First-principles data

DD-PBE0 on HSE06 geometries run on HfO2 [Pca21], Ti on Hf's site next to interstitial H, charge -2, spin 1/2, about C1 symmetry, nucleus: Hf with 7 O at 2.05 to 2.22 Å, 3.4 Å from the atom with the most spin (remark: hardly checked against measurements for such a metal; the electron may be partly the host's own; the isotropic part lacks core polarization) finished: isotropic hyperfine coupling constant of ¹⁷⁷Hf = 5.81 MHz, dipolar ¹⁷⁷Hf hyperfine coupling constant T (A∥ = a_iso + 2T) = -0.14 MHz